DFT results

DD-RSH-CAM gives Na replacing Zn in zinc(II) oxide an off-center distance of the Na dopant, charge state +1 of 0.08 Å.